First-principles data

[SevenNet-0 (machine-learned potential)] CuO2 in P42/mnm (remark: doubtful: it includes the strain energy of another functional's geometry): formation enthalpy = -0.1 eV/atom
[PBEsol] orthorhombic Ga₃AlP₃As in Pmm2: formation enthalpy = -0.4 eV/atom